DFT results

Calculations on TaNbB3 (space group Amm2) (superlattice with 1/1 periodicity) with DFT (LDA) yield a density of states within about 0.4 eV of the Fermi level of 0.276 states/eV per atom.

With optB88-vdW, we obtain for NbPd2Al (space group P63/mmc) a density of states within about 0.4 eV of the Fermi level of 0.652 states/eV per atom.

With r2SCAN+SOC, we obtain for TaNb2In (space group P2/c) (superlattice with 2/2 periodicity) a density of states within about 0.4 eV of the Fermi level of 0.719 states/eV per atom.

With DFT-HSE06, we obtain for Y3ZnN (space group P4/mmm) a density of states within about 0.4 eV of the Fermi level of 0.601 states/eV per atom.

With DFT (LDA), we obtain for CuAsSe (space group Pnma) a density of states within about 0.4 eV of the Fermi level of 0.153 states/eV per atom.

Calculations on Ca2Ag3Ga (space group R-3m) with DFT-r2SCAN yield a density of states within about 0.4 eV of the Fermi level of 0.474 states/eV per atom.

With vdW-DF-cx, we obtain for BaSrCu6Si2 (space group P-4m2) (1 + 1 superlattice) a density of states within about 0.4 eV of the Fermi level of 0.427 states/eV per atom.

Calculations on MnSnNi6 (space group P4/mmm) (1 + 1 superlattice) with LDA (VWN) yield a density of states within about 0.4 eV of the Fermi level of 1.109 states/eV per atom, a spin polarisation near the Fermi level of 16.64 % and a largest spin moment on one atom of 2.882 μB.

Calculations on AgPSe (space group Pnma) with TASK (remark: doubtful: the average over energy may be far from the value at the Fermi level itself, and can even change the other way) yield a density of states within about 0.4 eV of the Fermi level of 0.086 states/eV per atom.

With DFT-PBEsol, we obtain for YZn2AlGa (space group P4/nmm) (1 + 1 superlattice) a density of states within about 0.4 eV of the Fermi level of 0.266 states/eV per atom.

With optPBE-vdW, we obtain for CrFeIr6 (space group P4/mmm) (superlattice with 1/1 periodicity) a density of states within about 0.4 eV of the Fermi level of 0.985 states/eV per atom, a spin polarisation near the Fermi level of 12.79 %, a largest spin moment on one atom of 2.758 μB and an orbital moment of the most magnetic element of 0.117 μB.

Calculations on Ga2GeTe (space group R-3m) with SCAN yield a density of states within about 0.4 eV of the Fermi level of 0.450 states/eV per atom.